At the r²SCAN+rVV10 level, the (001) surface of IrAsS (space group Pbca) shows an IP of 5.6 eV.
At the r2SCAN level, the (010) surface plane of orthorhombic Sr2OCl2 (space group Ibam) shows an IP of 5.1 eV.
At the r2SCAN level, the (110) surface of CuMg2AlS4 (space group Pmn21) shows an IP of 5.4 eV.
At the r2SCAN level, the (100) surface plane of orthorhombic MnScGaS4 (space group Pnma) shows an IP of 6.3 eV.
According to r2SCAN, the (112) surface plane of tetragonal Ba3AlO4F (space group I4/mcm) has an IP of 2.9 eV.
At the r2SCAN level, the (101) surface plane of monoclinic Cs3InSb2 (space group C2/m) shows an IP of 2.6 eV.
According to r²SCAN+rVV10, the (010) surface plane of triclinic Sb3AsO6 (space group P-1) has an IP of 5.6 eV.
According to r2SCAN, the (11-20) surface plane of trigonal MgZn2O3 (space group P3m1) has an IP of 5.8 eV.
According to r2SCAN, the (001) surface of TeO2 (space group P-421m) has an IP of 6.3 eV.
At the r2SCAN level, the (010) surface plane of orthorhombic hafnium dioxide (space group Pmn2_1) shows an IP of 8.1 eV.
At the r2SCAN level, the (0001) surface plane of rhombohedral Tl6TeO12 (space group R-3) shows an IP of 7.1 eV.
At the r2SCAN level, the (100) surface plane of tetragonal TiGeO4 (space group I4_1md) shows an IP of 8.0 eV.
At the r2SCAN level, the (110) surface plane of cubic Tl3TaO4 (space group I-43m) shows an IP of 5.6 eV.
According to r²SCAN+rVV10, the (001) surface plane of orthorhombic TlPbF3 (space group Pnma) has an IP of 5.3 eV.
At the r²SCAN+rVV10 level, the (011) surface of LiSr2Ge3 (space group Fddd) shows an IP of 2.8 eV.
According to r2SCAN, the (010) surface plane of monoclinic Cu3AlGeS5 (space group Cc) has an IP of 5.2 eV.